First-principles data

With DFT-r2SCAN, we obtain for tetragonal Fe2Hf3Pd (space group P4/mmm, no. 123) a V_zz at the Fe nucleus of 1.15 ×10²¹ V/m², a quadrupole asymmetry parameter for iron of 0.00, a V_zz at the Pd nucleus of -5.50 ×10²¹ V/m², a quadrupole asymmetry parameter for palladium of 0.00, an unsigned quadrupole coupling constant (QCC) of Pd of 87.8 MHz and a highest nuclear quadrupole resonance frequency of palladium of 26.3 MHz.
With DFT-r2SCAN, we obtain for orthorhombic ScTiZr (space group Cmcm, no. 63) a V_zz at the Sc nucleus of 2.87 ×10²¹ V/m², a quadrupole asymmetry parameter for scandium of 0.64, an unsigned quadrupole coupling constant (QCC) of Sc of 15.3 MHz, a highest nuclear quadrupole resonance frequency of scandium of 3.13 MHz, a V_zz at the Zr nucleus of 2.17 ×10²¹ V/m² and a quadrupole asymmetry parameter for zirconium of 0.94.
With DFT-r2SCAN, we obtain for monoclinic Ca2Ga3Zn2 (space group C2/m, no. 12) a V_zz at the Ca nucleus of 0.37 ×10²¹ V/m², a quadrupole asymmetry parameter for calcium of 0.26, an unsigned quadrupole coupling constant (QCC) of Ca of 0.366 MHz, a highest nuclear quadrupole resonance frequency of calcium of 0.078 MHz, a V_zz at the Zn nucleus of 3.02 ×10²¹ V/m² and a quadrupole asymmetry parameter for zinc of 0.94.
With r²SCAN+U+rVV10, we obtain for CuMn3Br8 (space group C2/m) a V_zz at the Cu nucleus of 16.7 ×10²¹ V/m², a quadrupole asymmetry parameter for copper of 0.03, an unsigned quadrupole coupling constant (QCC) of Cu of 88.6 MHz and a highest nuclear quadrupole resonance frequency of copper of 44.3 MHz.